First-principles data

| Compound | Space group | Theory | Result |
|---|---|---|---|
| trigonal Pd₂Te₃ | #164 | r²SCAN+rVV10 | root-mean-square displacement of Pd along one axis at 0 K 0.040 angstrom; root-mean-square displacement of Te along one axis at 0 K 0.039 angstrom |
| carobbiite (potassium fluoride) | - | r²SCAN | root-mean-square displacement of K along one axis at 0 K 0.060 angstrom; root-mean-square displacement of F along one axis at 0 K 0.072 angstrom |
| B2 HfRu | - | r²SCAN | root-mean-square displacement of Hf along one axis at 0 K 0.028 angstrom; root-mean-square displacement of Ru along one axis at 0 K 0.031 angstrom |
| monoclinic NdSBr | #14 | r²SCAN+rVV10 | root-mean-square displacement of Nd along one axis at 0 K 0.036 angstrom; root-mean-square displacement of S along one axis at 0 K 0.052 angstrom; root-mean-square displacement of Br along one axis at 0 K 0.051 angstrom |
| orthorhombic CaMgB₁₄ | #74 | r²SCAN | root-mean-square displacement of Ca along one axis at 0 K 0.047 angstrom; root-mean-square displacement of Mg along one axis at 0 K 0.050 angstrom; root-mean-square displacement of B along one axis at 0 K 0.050 angstrom |
| CuFe2InSe4 | I-42m | r²SCAN | root-mean-square displacement of Cu along one axis at 0 K 0.054 angstrom; root-mean-square displacement of Fe along one axis at 0 K 0.050 angstrom; root-mean-square displacement of In along one axis at 0 K 0.043 angstrom; root-mean-square displacement of Se along one axis at 0 K 0.044 angstrom |
| tetragonal KCoO₂ | #129 | r²SCAN+U | root-mean-square displacement of K along one axis at 0 K 0.058 angstrom; root-mean-square displacement of Co along one axis at 0 K 0.040 angstrom; root-mean-square displacement of O along one axis at 0 K 0.060 angstrom |
| tetragonal ordered MgSn₀.₅Si₀.₅P₂ | #82 | r²SCAN | root-mean-square displacement of Mg along one axis at 0 K 0.060 angstrom; root-mean-square displacement of Sn along one axis at 0 K 0.038 angstrom; root-mean-square displacement of Si along one axis at 0 K 0.049 angstrom; root-mean-square displacement of P along one axis at 0 K 0.051 angstrom |
| monoclinic Sr₂SnO₂S₂ | #12 | r²SCAN | root-mean-square displacement of Sr along one axis at 0 K 0.042 angstrom; root-mean-square displacement of Sn along one axis at 0 K 0.037 angstrom; root-mean-square displacement of O along one axis at 0 K 0.057 angstrom; root-mean-square displacement of S along one axis at 0 K 0.055 angstrom |
| Pb2As2O5 | P21/c | r²SCAN | root-mean-square displacement of Pb along one axis at 0 K 0.037 angstrom; root-mean-square displacement of As along one axis at 0 K 0.042 angstrom; root-mean-square displacement of O along one axis at 0 K 0.066 angstrom |
| rhombohedral MgGe(BO₃)₂ | #148 | r²SCAN | root-mean-square displacement of Mg along one axis at 0 K 0.050 angstrom; root-mean-square displacement of Ge along one axis at 0 K 0.032 angstrom; root-mean-square displacement of B along one axis at 0 K 0.049 angstrom; root-mean-square displacement of O along one axis at 0 K 0.050 angstrom |
| dolomite-type SrSn(BO₃)₂ | - | r²SCAN | root-mean-square displacement of Sr along one axis at 0 K 0.041 angstrom; root-mean-square displacement of Sn along one axis at 0 K 0.031 angstrom; root-mean-square displacement of B along one axis at 0 K 0.052 angstrom; root-mean-square displacement of O along one axis at 0 K 0.057 angstrom |
| orthorhombic SrTm₂O₄ | #62 | r²SCAN | root-mean-square displacement of Sr along one axis at 0 K 0.039 angstrom; root-mean-square displacement of Tm along one axis at 0 K 0.029 angstrom; root-mean-square displacement of O along one axis at 0 K 0.055 angstrom |
| trigonal MgSnTeO₆ | #150 | r²SCAN | root-mean-square displacement of Mg along one axis at 0 K 0.052 angstrom; root-mean-square displacement of Sn along one axis at 0 K 0.030 angstrom; root-mean-square displacement of Te along one axis at 0 K 0.028 angstrom; root-mean-square displacement of O along one axis at 0 K 0.052 angstrom |
| monoclinic PdF₅ | #15 | r²SCAN+rVV10 | root-mean-square displacement of Pd along one axis at 0 K 0.037 angstrom; root-mean-square displacement of F along one axis at 0 K 0.067 angstrom |
| orthorhombic NbIrSi | #62 | r²SCAN | root-mean-square displacement of Nb along one axis at 0 K 0.033 angstrom; root-mean-square displacement of Ir along one axis at 0 K 0.026 angstrom; root-mean-square displacement of Si along one axis at 0 K 0.042 angstrom |
| tetragonal Zn₂MnO₄ | #95 | r²SCAN+U | root-mean-square displacement of Zn along one axis at 0 K 0.041 angstrom; root-mean-square displacement of Mn along one axis at 0 K 0.034 angstrom; root-mean-square displacement of O along one axis at 0 K 0.052 angstrom |
| monoclinic Na₃Gd(BO₃)₂ | #14 | r²SCAN | root-mean-square displacement of Na along one axis at 0 K 0.067 angstrom; root-mean-square displacement of Gd along one axis at 0 K 0.032 angstrom; root-mean-square displacement of B along one axis at 0 K 0.054 angstrom; root-mean-square displacement of O along one axis at 0 K 0.063 angstrom |
| orthorhombic Rb₂Zn₃S₄ | #72 | r²SCAN | root-mean-square displacement of Rb along one axis at 0 K 0.056 angstrom; root-mean-square displacement of Zn along one axis at 0 K 0.049 angstrom; root-mean-square displacement of S along one axis at 0 K 0.055 angstrom |
| cubic Fe₇Ir | #229 | r²SCAN | root-mean-square displacement of Fe along one axis at 0 K 0.039 angstrom; root-mean-square displacement of Ir along one axis at 0 K 0.026 angstrom |
| LaMnO4 | I41/amd | r²SCAN+U | root-mean-square displacement of La along one axis at 0 K 0.034 angstrom; root-mean-square displacement of Mn along one axis at 0 K 0.039 angstrom; root-mean-square displacement of O along one axis at 0 K 0.064 angstrom |
| orthorhombic BaCu₂O₃ | #65 | r²SCAN | root-mean-square displacement of Ba along one axis at 0 K 0.037 angstrom; root-mean-square displacement of Cu along one axis at 0 K 0.041 angstrom; root-mean-square displacement of O along one axis at 0 K 0.062 angstrom |
| Th(HSO4)2(SO4) | P-1 | r²SCAN | root-mean-square displacement of Th along one axis at 0 K 0.030 angstrom; root-mean-square displacement of H along one axis at 0 K 0.143 angstrom; root-mean-square displacement of S along one axis at 0 K 0.043 angstrom; root-mean-square displacement of O along one axis at 0 K 0.067 angstrom |
| cubic ordered In₀.₇₅Ga₀.₂₅P | #215 | r²SCAN | root-mean-square displacement of In along one axis at 0 K 0.040 angstrom; root-mean-square displacement of Ga along one axis at 0 K 0.044 angstrom; root-mean-square displacement of P along one axis at 0 K 0.048 angstrom |
| ordered inverse spinel magnesium orthotitanate | - | r²SCAN | root-mean-square displacement of Mg along one axis at 0 K 0.049 angstrom; root-mean-square displacement of Ti along one axis at 0 K 0.039 angstrom; root-mean-square displacement of O along one axis at 0 K 0.052 angstrom |
| orthorhombic MgPtSi | #62 | r²SCAN | root-mean-square displacement of Mg along one axis at 0 K 0.060 angstrom; root-mean-square displacement of Pt along one axis at 0 K 0.034 angstrom; root-mean-square displacement of Si along one axis at 0 K 0.049 angstrom |
| LuMoO4Cl | P-1 | r²SCAN | root-mean-square displacement of Lu along one axis at 0 K 0.032 angstrom; root-mean-square displacement of Mo along one axis at 0 K 0.034 angstrom; root-mean-square displacement of O along one axis at 0 K 0.064 angstrom; root-mean-square displacement of Cl along one axis at 0 K 0.059 angstrom |
| Y6NiSi2S14 | P3 | r²SCAN | root-mean-square displacement of Y along one axis at 0 K 0.041 angstrom; root-mean-square displacement of Ni along one axis at 0 K 0.047 angstrom; root-mean-square displacement of Si along one axis at 0 K 0.047 angstrom; root-mean-square displacement of S along one axis at 0 K 0.051 angstrom |
| monoclinic K₃Y₂ScS₆ | #12 | r²SCAN+rVV10 | root-mean-square displacement of K along one axis at 0 K 0.059 angstrom; root-mean-square displacement of Y along one axis at 0 K 0.040 angstrom; root-mean-square displacement of Sc along one axis at 0 K 0.047 angstrom; root-mean-square displacement of S along one axis at 0 K 0.052 angstrom |
| monoclinic BaSi₇N₁₀ | #7 | r²SCAN | root-mean-square displacement of Ba along one axis at 0 K 0.043 angstrom; root-mean-square displacement of Si along one axis at 0 K 0.038 angstrom; root-mean-square displacement of N along one axis at 0 K 0.051 angstrom |
| cubic GdCu₄Ag | #216 | r²SCAN | root-mean-square displacement of Gd along one axis at 0 K 0.033 angstrom; root-mean-square displacement of Cu along one axis at 0 K 0.044 angstrom; root-mean-square displacement of Ag along one axis at 0 K 0.041 angstrom |
| TiAl3-type VPt₃ | - | r²SCAN | root-mean-square displacement of V along one axis at 0 K 0.042 angstrom; root-mean-square displacement of Pt along one axis at 0 K 0.028 angstrom |